First-principles data

Q: What does PBEsol give for antipolar orthorhombic (Pbca) ZrO2 with Dy on 18.8% of the cation sites and compensating vacancies on 4.69% of the O sites (stress-free, one quasi-random Zr26Dy6O61 cell) (remark: not checked against measurements; the polar phase is strongly distorted; a more distorted form of the stress-free polar phase is lower; the antipolar phase is strongly distorted; a more distorted form of the stress-free antipolar phase is lower)?
A: The E − E_Pca2_1 is -9.1 meV per formula unit.

Q: What does r2SCAN+rVV10 give for non-polar orthorhombic (Pbcn) Hf0.5Zr0.5O2 with Gd on 3.12% of the cation sites and Ta on 3.12% of the cation sites (stress-free, one quasi-random Hf15Zr15GdTaO64 cell) (remark: not checked against measurements)?
A: The E − E_Pca2_1 is 81.0 meV per formula unit.

Task: estimate the HSE06 on r2SCAN+rVV10 geometries result for antipolar orthorhombic (Pbca) HfO₂ doped with 37.5 cat.% Ce (fully relaxed, single Hf₂₀Ce₁₂O₆₄ SQS) (remark: not checked against measurements; the polar phase is strongly distorted).
Answer: E − E_Pca2_1 8.4 meV per formula unit

Q: What does r2SCAN+rVV10 give for O-deficient, Sb-doped monoclinic ZrO₂ (P21/c), 6.25% of cation sites holding Sb and 1.56% of O sites empty for charge neutrality (fully relaxed, single Zr₃₀Sb₂O₆₃ SQS) (remark: not checked against measurements)?
A: The E − E_Pca2_1 is -19.0 meV per formula unit.

Q: What does LDA give for La,Nb co-doped antipolar orthorhombic Pbca HfO₂ with 6.25% La and 6.25% Nb on the cation sites (fully relaxed, single Hf₂₈La₂Nb₂O₆₄ SQS) (remark: not checked against measurements)?
A: The E − E_Pca2_1 is -16.8 meV per formula unit.

Q: What does HSE06 on r2SCAN+rVV10 geometries give for P42/nmc-phase HfO₂ whose cation sites are 9.38% Sr and whose O sites are 4.69% vacant, the vacancies compensating the dopant (fully relaxed, single Hf₂₉Sr₃O₆₁ SQS) (remark: the same calculation in r2SCAN+rVV10 missed its lab check; the polar phase is strongly distorted; the tetragonal cell is distorted, and is tetragonal only on average)?
A: The E − E_Pca2_1 is -68.7 meV per formula unit.

Q: What does LDA give for P42/nmc-phase Hf₀.₅Zr₀.₅O₂ whose cation sites are 18.8% Bi and whose O sites are 4.69% vacant, the vacancies compensating the dopant (fully relaxed, single Hf₁₃Zr₁₃Bi₆O₆₁ SQS) (remark: the same calculation in r2SCAN+rVV10 missed its lab check; the tetragonal cell is distorted, and is tetragonal only on average)?
A: The E − E_Pca2_1 is -32.1 meV per formula unit.

Q: What does PBEsol give for P42/nmc-phase ZrO₂ whose cation sites are 6.25% Ca and whose O sites are 3.12% vacant, the vacancies compensating the dopant (fully relaxed, single Zr₃₀Ca₂O₆₂ SQS) (remark: the same calculation in r2SCAN+rVV10 missed its lab check; the polar phase is strongly distorted)?
A: The E − E_Pca2_1 is -21.4 meV per formula unit.